DFT results

- monoclinic I₆K₃Na₂Rb in C2/m, monoclinic: r2SCAN+rVV10 average Bader volume of Rb 28.3 Å³, average Bader volume of K 22.9 Å³, average Bader volume of Na 11.1 Å³, average Bader volume of I 61.1 Å³
- tetragonal FGe₄Na₅Nd₄O₁₆ in I4̄, tetragonal: r2SCAN C16 -0.7 GPa